HSE06 gives a Rh-for-Hf substitution ($\mathrm{Rh_{Hf}}$) in monoclinic HfO$_2$ (total magnetic moment 0 μB for q = -3 and 1 μB for q = -4, metastable configuration at q = -3) (remark: a lower electronic state was found; one charge is never the lowest (negative U); such energies were too low in their lab check) an E$_{abs}$ for electron photoemission to the conduction band from q = -4 (vertical) of 2.34 eV.